DFT results

rMS-RPBEl run on monoclinic InGaAl3O8 (Cm, No. 8) (remark: doubtful: it includes the strain energy of another functional's geometry) finished: energy of mixing ΔE_mix (reference states: Ga2Al3O8 and In2Al3O8, both in space group C2/m) = 45.74 meV atom⁻¹